DFT results

Task: estimate the PET-OMat-S (machine-learned potential) result for Hf2Nb2Al3 in P6/mmm.
Answer: G_VRH 79.02 GPa, E_VRH 198.1 GPa, c11 245.1 GPa, c12 82.35 GPa, c13 81.12 GPa and c33 226.2 GPa